[GGA-PBEsol] TaTi2Mo9 (Immm): E_f = -0.14 eV atom⁻¹
[r²SCAN-L] Zn3Si (Pmmm) (remark: doubtful: it includes the strain energy of another functional's geometry): E_f = 0.25 eV atom⁻¹
[RPA@r²SCAN] rutile SnO₂ (P4₂/mnm): E_f = -1.93 eV atom⁻¹ [expt.: formation enthalpy -579 kJ/mol (298 K)]
[SOGGA11] SrCrF₆ (R3̄m): E_f = -2.87 eV atom⁻¹